Formula & Space group & Case & Method & Remark & Result \\
\hline
BaFe2SnO6 & #146 & - & rigid-ion Morse (force field) & without LO-TO splitting & highest zone-center phonon frequency 802 cm-1 \\
ZnMnSeTe & #166 & - & PET-OMat-S (machine-learned potential) & without LO-TO splitting & highest zone-center phonon frequency 192 cm-1 \\
Pt3PdGeSi3 & #6 & +1% uniaxial strain along [100] & DFT (LDA) & - & lattice constant a 5.626 Å; lattice constant b 3.560 Å; lattice constant c 5.955 Å; density 11.81 g/cm³; mean distance to the nearest neighbour 2.426 Å; shortest distance from Pt to its first shell of neighbours 2.402 Å \\
NbMoSe3Te & #156 & +1.6% biaxial strain in the (0001) plane & PBE+D3(BJ) & - & strain normal to the (0001) plane -0.692 % \\
CdHgZn3S5 & #160 & -0.75% biaxial strain in the (11-20) plane & SevenNet-0 (machine-learned potential) & - & energy relative to the unstrained cell 0.763 meV/atom; mean in-plane stress, positive in tension -0.717 GPa \\
InAlO3 & R3c & +3% biaxial strain in the (11-20) plane & DFT-PBEsol & - & strain normal to the (11-20) plane -2.010 % \\
BaAl2SnO6 & #155 & - & rigid-ion Morse (force field) & - & volume 11.1 Å³/atom \\
NbInBi & Cc & - & PET-OMat-S (machine-learned potential) & - & bulk modulus 76 GPa \\